DFT results

When a neutral Ag-on-Te antisite (next to 5 Ag and 1 Bi) in Ag3BiTe4 (C2/m) (24-atom cell) is calculated with DFT (LDA), the density of states within about 0.4 eV of the Fermi level is 0.437 states/eV per atom. We ran HSE12s on Heusler NbNi2Sn and found that its density of states within about 0.2 eV of the Fermi level is 0.340 states/eV per atom and its mean Fermi velocity is 6.267 10⁵ m/s. When the (001) surface of rubidium pentafluoroantimonate(III) (Cmcm) (10.2 Å film) is calculated with DFT (r2SCAN), the mean distance to the nearest neighbour is 2.242 Å, the distance between the film's outermost nuclei is 9.166 Å and the shortest distance between two atoms is 1.965 Å. We ran DFT (r2SCAN) on the (001) surface of TaNb5Mo6 (Immm) (13.5 Å film) and found that its mean distance to the nearest neighbour is 2.747 Å, its distance between the film's outermost nuclei is 11.29 Å and its shortest distance between two atoms is 2.725 Å. We ran hybrid DFT (HSE06) on Sr on the Y site in YRhH6 (R-3m) (1 in 8) and found that its computed widest gap near the Fermi level is 1.808 eV and its computed gap between filled and empty levels is 0.000 eV. We ran DFT (r2SCAN) on Zr3Ti3CoSe2 (P-62m) and found that its density of states within about 0.4 eV of the Fermi level is 0.743 states/eV per atom. We ran hybrid DFT (HSE06) on Ga6AlInAs6Sb2 (Pm) and found that its onset of strong absorption (10 per μm) is 2.354 eV, its reflectance at 589 nm is 34.84 %, its refractive index at 589 nm is 3.860, its extinction coefficient at 589 nm is 0.273, its refractive index at 193 nm is 1.505 and its extinction coefficient at 193 nm is 2.812. When the (11-20) surface of Ru3Co2Ni (P3m1) (7.9 Å film) is calculated with DFT (LDA), the density of states within about 0.2 eV of the Fermi level is 1.369 states/eV per atom, the spin polarisation near the Fermi level is -33.94 % and the largest spin moment on one atom is 1.848 μB. When Mn on the Cr site in Cr2Ag2SbS6 (C2/m) (1 in 6) is calculated with r2SCAN+rVV10, the net spin moment of the cell is 16 μB and the largest spin moment on one atom is 3.689 μB. We ran r2SCAN+D3(BJ)-ATM on Ti6Al2O (Fm-3m) and found that its computed gap between filled and empty levels is 0.000 eV. We ran hybrid DFT (HSE06) on a neutral La vacancy (12-fold site) in La2Pt3Zn2 (P21/m) (28-atom cell) and found that its density of states within about 0.4 eV of the Fermi level is 0.351 states/eV per atom. When the (11-20) surface of La2PdCuGe2 (P-6m2) (6.4 Å film) is calculated with hybrid DFT (HSE06) (remark: doubtful: it includes the strain energy of another functional's geometry), the surface energy is 1.28 J/m².